We ran r²SCAN on Ag2CuMg in Pmm2 and found that its Poisson's ratio (Voigt–Reuss–Hill average) is 0.383, its longitudinal sound velocity v_l (polycrystalline) is 3.937 km s⁻¹, its polycrystalline transverse sound velocity is 1.715 km s⁻¹ and its Debye temperature from elastic constants is 228.1 K.
We ran HSE12s on HgZnSe2 in R3m and found that its computed energy band gap is 0.71 eV.